DFT results

RuCsO3 (space group P21/c, #14)
functional: OFR2
remark: not the ground state; doubtful: it includes the strain energy of another functional's geometry
ΔE_f: -1.3 eV atom⁻¹

Ta2YLaO8 (space group I-4, #82)
functional: PBEsol
ΔE_f: -3.3 eV atom⁻¹

B2 RuV
functional: PBEsol
ΔE_f: -0.2 eV atom⁻¹

Co3RhN (space group Pm-3m, #221)
functional: RPA@PBEsol
remark: doubtful: it includes the strain energy of another functional's geometry
ΔE_f: 0.1 eV atom⁻¹

SrRbCl3 (space group R-3, #148)
functional: PBEsol
ΔE_f: -2.3 eV atom⁻¹

MnBa2SeO6 (space group P4/mmm, #123)
functional: r²SCAN+rVV10
remark: not the ground state
ΔE_f: -2.1 eV atom⁻¹

U2AsN2 (space group P-3m1, #164)
functional: HSE06
ΔE_f: -1.6 eV atom⁻¹

YGdO4 (space group Cm, #8)
functional: PBEsol
ΔE_f: -3.1 eV atom⁻¹

mercury(II) selenide (space group I4/mmm, #139)
functional: LDA
ΔE_f: -0.1 eV atom⁻¹
experiment: HgSe (sphalerite, F-43m): formation enthalpy = -58.6 kJ/mol

Cu5Co (space group P4/mmm, #123)
functional: MACE-MPA-0 (machine-learned potential)
ΔE_f: 0.1 eV atom⁻¹

Fe2PdB (space group Cmcm, #63)
functional: GAM
ΔE_f: -0.1 eV atom⁻¹

TaRb3S4 (space group I-43m, #217)
functional: HSE06
ΔE_f: -1.3 eV atom⁻¹

ordered Ga2Sb1.5As3.5 (space group R3, #146)
functional: PBEsol
ΔE_f: 0.0 eV atom⁻¹

CaPdSn6 (space group P4/mmm)
functional: revTPSS
ΔE_f: -0.3 eV atom⁻¹

TiBaAs2 (space group Cmcm, #63)
functional: r2SCAN
ΔE_f: -1.2 eV atom⁻¹

VMo4STe9 (space group Cm, #8)
functional: HSE06
remark: doubtful: it includes the strain energy of another functional's geometry
ΔE_f: -0.4 eV atom⁻¹

Ga3N2P (space group Cmc21, #36)
functional: PET-OMAD-S (machine-learned potential)
ΔE_f: -0.4 eV atom⁻¹

Pt4Co6ZrSi2 (space group P-6m2, #187)
functional: PBEsol
ΔE_f: -0.3 eV atom⁻¹

Hg3PbSTe3 (space group R3m, #160)
functional: HSE06
remark: doubtful: it includes the strain energy of another functional's geometry
ΔE_f: -0.2 eV atom⁻¹

In2PSb (space group Pmc21)
functional: LDA
remark: doubtful: it includes the strain energy of another functional's geometry
ΔE_f: -0.1 eV atom⁻¹

ordered GaTe0.25S0.75 (space group C2/m, #12), P1 chemical order, 44% hetero-pairs
functional: SevenNet-0+D3(BJ) (machine-learned potential)
ΔE_f: -0.6 eV atom⁻¹

vanadium(III) iodide (space group C2/m, #12)
functional: HSE06+D3(BJ)
remark: doubtful: it includes the strain energy of another functional's geometry
ΔE_f: -1.1 eV atom⁻¹
experiment: VI3 (BiI3 type, R-3): formation enthalpy = -67 kcal/mol (298 K)

Pt9FeW2 (space group P4/mmm, #123)
functional: r2SCAN
ΔE_f: -0.2 eV atom⁻¹

Pd3RhHf2 (space group P4mm, #99)
functional: r2SCAN
ΔE_f: -0.8 eV atom⁻¹

ordered Sn0.5Ge0.5Se0.25Te0.75 (space group Pm, #6)
functional: LDA
remark: doubtful: it includes the strain energy of another functional's geometry
ΔE_f: -0.2 eV atom⁻¹

Pt3MoS8 (space group C2/m, #12)
functional: SOGGA
remark: doubtful: it includes the strain energy of another functional's geometry
ΔE_f: -0.4 eV atom⁻¹

RhAgPtNiAl4 (space group Pmmm)
functional: rMS-RPBEl
remark: doubtful: it includes the strain energy of another functional's geometry
ΔE_f: -0.7 eV atom⁻¹

yttrium selenide fluoride (space group C2/m, #12)
functional: PBEsol
remark: doubtful: it includes the strain energy of another functional's geometry
ΔE_f: -2.8 eV atom⁻¹

Si20H46N2O2Zn2 (space group P-1)
functional: LDA
remark: doubtful: it includes the strain energy of another functional's geometry
ΔE_f: -0.1 eV atom⁻¹

CuGaS2 (space group R-3m, #166)
functional: HSE06
ΔE_f: -0.5 eV atom⁻¹

Cu4PbCaO6 (space group Pmm2, #25)
functional: r2SCAN
ΔE_f: -1.2 eV atom⁻¹

GaZn2Y3 (space group P-3m1, #164)
functional: PBEsol
ΔE_f: -0.5 eV atom⁻¹